According to a mean-field microkinetic model on r2SCAN+rVV10//rev-vdW-DF2 (worse than guessing on published processes), thermal ALD of CoSi on Co/Si-terminated CoSi(100) from Co(iPr-amd)2, then SiCl4, then H2 (doses: 10 Pa for 2 s then 100 Pa for 10 s then 100 Pa for 10 s, with 5 s purges, iPr-amd: N,N'-diisopropylacetamidinate) (remark: this model missed its lab check; growth from the precursor alone may be false; the precursor already loosens a ligand as it lands; the model has no sink for the precursor's carbon, so any that stays limits growth; the precursor may be bound too weakly, as this method favours another spin; the slab's lower magnetic state isn't used; self-limited growth) has a net number of Co atoms deposited per unit area per cycle at 400 °C of 1.5 atoms/nm² and a net number of Si atoms deposited per unit area per cycle at 400 °C of 1.4 atoms/nm².
At the level of a mean-field microkinetic model on RPBE//rev-vdW-DF2 (worse than guessing on published processes), thermal ALD of Co on Co(0001) from Co(tmeda)Cl2, then HCHO (doses: 10 Pa for 2 s then 100 Pa for 10 s, with 5 s purges, tmeda: tetramethylethylenediamine) (remark: this model missed its lab check; the model has no sink for the precursor's carbon, so any that stays limits growth; saturation is unsure, as dense layers rebuild the surface; no growth of Co, with solid C favoured; that may be false, as this functional puts deposition too far uphill) shows a net number of Co atoms deposited per unit area per cycle at 100 °C of 0.00 atoms/nm².
According to a mean-field microkinetic model on RPBE//rev-vdW-DF2 (worse than guessing on published processes), thermal ALD of CoSi2 on Co/Si-terminated CoSi2(110) from Co(acac)2, then Si2H6 (doses: 10 Pa for 2 s then 100 Pa for 10 s, with 5 s purges, acac: acetylacetonate) (remark: this model missed its lab check; the model has no sink for the precursor's carbon, so any that stays limits growth; no growth of CoSi2; that may be false, as this functional puts deposition too far uphill; not yet steady) has a net number of Co atoms deposited per unit area per cycle at 100 °C of 0.00 atoms/nm² and a net number of Si atoms deposited per unit area per cycle at 100 °C of 0.0092 atoms/nm².